Mg4BeZnS4Se2 [Amm2]; HSE06 (remark: doubtful: it includes the strain energy of another functional's geometry); energy of mixing ΔE_mix (reference states: Mg2ZnS2Se and Mg2BeS2Se, both in space group I4mm) 1.562 meV/atom